Calculated properties

| Crystal | Symmetry | System | Theory | Solution energy of O on the C site [eV] | Solution energy of O on the C site at saturation [eV] | Relaxation volume of O on the C site [Å³] |
|---|---|---|---|---|---|---|
| trigonal C4Hf2Lu3Ti | P-3m1 | O in dilute solid solution | r²SCAN | -7.28 | -0.67 | -5.6 |
| rhombohedral C6Nb3Ta4 | R3 | O in dilute solid solution | r²SCAN | -2.14 | 1.81 | -1.1 |
| La3AlC3 | Pmma | dilute O solute | r²SCAN+rVV10 | -5.65 | 0.55 | -8.3 |